* AsBr₃CdCl₃Rb (P1, no. 1), at the lattice parameters of RbCdSbBr₃Cl₃: PET-OMAD-S (machine-learned potential) (remark: without LO-TO splitting) highest-frequency Γ mode without LO–TO splitting 223 cm-1
* rhombohedral Ba₂BiO₆Sb, at the lattice parameters of Sr₂BiSbO₆: SevenNet-0 (machine-learned potential) (remark: without LO-TO splitting) highest-frequency Γ mode without LO–TO splitting 701 cm-1
* TiAlCo4 (F-43m): r2SCAN (remark: doubtful; without LO-TO splitting) highest-frequency Γ mode without LO–TO splitting 393 cm-1
* ferroelectric LiTaO3 (R3c): PET-OMat-S (machine-learned potential) (remark: without LO-TO splitting) highest-frequency Γ mode without LO–TO splitting 887 cm-1